{"formula": "orthorhombic In₅Ta₁₈TlW₁₂", "sg": "Pmm2, orthorhombic", "xc": "r²SCAN", "magnetic moment [μB/atom]": 0.0}
{"formula": "YNi4Ge", "sg": "Cccm", "xc": "r²SCAN", "computed band gap [eV]": 0.0}
{"formula": "monoclinic F₂Ga₄O₅", "sg": "C2/m, monoclinic", "xc": "rev-vdW-DF2", "computed band gap [eV]": 2.5}
{"formula": "trigonal C₁₇H₂₃", "sg": "P3̄, trigonal", "xc": "r²SCAN+rVV10", "density [g/cm³]": 1.12, "energy above competing phases [meV/atom]": 26, "cohesive energy [eV/atom]": 4.78}
{"formula": "Y2AlGeSi", "sg": "Imm2", "xc": "r²SCAN", "formation energy [eV/atom]": -0.8}
{"formula": "hexagonal CoNbRu", "sg": "P6₃/mmc, hexagonal", "xc": "r²SCAN", "shear modulus [GPa]": 108, "Young's modulus [GPa]": 282}
{"formula": "tetragonal N₄OPY₃", "sg": "I4/mcm, tetragonal", "xc": "r²SCAN", "volume [Å³/atom]": 12}
{"formula": "tetragonal SnVW₅", "sg": "I4/mmm, tetragonal", "xc": "r²SCAN", "remark": "the magnetic order is undecided", "magnetic moment [μB/atom]": 0.0}
{"formula": "orthorhombic CCa₃O", "sg": "Pnma, orthorhombic", "xc": "r²SCAN+rVV10", "formation energy [eV/atom]": -1.2}
{"formula": "monoclinic BiGe₃Te₄", "sg": "Pm, monoclinic", "xc": "optB86b-vdW", "density [g/cm³]": 6.75, "energy above competing phases [meV/atom]": 90, "states at Fermi level [per eV per atom]": 0.27}
{"formula": "monoclinic BiH₂LiO₄", "sg": "Pm, monoclinic", "xc": "r²SCAN+rVV10", "density [g/cm³]": 5.65, "cohesive energy [eV/atom]": 3.73}
{"formula": "trigonal As₂Te₂W", "sg": "P3m1, trigonal", "xc": "optB86b-vdW", "volume [Å³/atom]": 26}
{"formula": "orthorhombic AsClO₄Sr₂", "sg": "Cmce, orthorhombic", "xc": "HSE06", "complexity factor of the electrons in HSE06": 1, "electron mass in HSE06, in the lightest direction [mₑ]": 0.44, "electron mass in HSE06, in the heaviest direction [mₑ]": 0.46, "least vertical distance from the electrons' band to the next, near its edge, in HSE06 [eV]": 1.4, "assured complexity factor of the electrons in HSE06": 1, "assured density-of-states mass of the electrons in HSE06 [mₑ]": 0.44}
{"formula": "MgSnN2", "sg": "Pna21", "xc": "r²SCAN", "bulk modulus [GPa]": 133}
{"formula": "CuBe7Zn4", "sg": "R3m", "xc": "r²SCAN", "shear modulus [GPa]": 86, "Young's modulus [GPa]": 209}
{"formula": "orthorhombic BCsNa₂O₃", "sg": "Pmmn, orthorhombic", "xc": "r²SCAN", "density [g/cm³]": 3.93, "energy above competing phases [meV/atom]": -16, "cohesive energy [eV/atom]": 4.63}